Calculated properties

| formula | system | functional | remark | result |
|---|---|---|---|---|
| α-cristobalite SiO2(101) slab with 4.9 single Si–OH groups per square nanometer of surface | reaction O-Zr(NEtMe)3* + H2 → O-ZrH(NEtMe)2* + HNEtMe (co-reactant's ligand exchange; following O-H* + Zr(NEtMe)4 → O-Zr(NEtMe)3* + HNEtMe; the grafted Zr is bonded to one O and one OH of the surface), simulation cell of area 1.63 nm² | r2SCAN+rVV10 | not checked against measurements | energy change on reactant adsorption (adsorbed minus separated) -0.09 eV; E_rxn (non-interacting reactants to non-interacting products) 1.37 eV; overall reaction energy at the most favourable site found (isolated reactants → isolated products) 0.95 eV; reaction energy from isolated reactants to adsorbed products (before desorption) 0.40 eV; energy required to desorb the gaseous product 0.97 eV |
| hydrogen-terminated germanium (110) with one Ge-H bond per top-layer atom | etch step (*Ge)(*GeH)2Ge(NH2) + H2O(g) → (*Ge)(*GeH)Ge(NH2)(OH) + *GeH2 (H2O breaking the Ge-Ge chain bond), in-plane cell area of 1.36 nm² | RPBE//r2SCAN+rVV10 | not checked against measurements | energy change on adsorption of the intact reactant (negative if bound) -0.12 eV; E(product) − E(separated reactants) 1.67 eV |
| silicon (100) surface in the 2×1 reconstruction with one hydrogen atom at each end of every dimer | etch step (*Si)2(*SiH)SiI + I2(g) → (*Si)(*SiH)SiI2 + *SiI (I2 breaking the Si-Si back bond), in-plane cell area of 1.18 nm² | RPBE//r2SCAN+rVV10 | not checked against measurements | energy change on adsorption of the intact reactant (negative if bound) 0.18 eV; E(product) − E(separated reactants) 1.64 eV |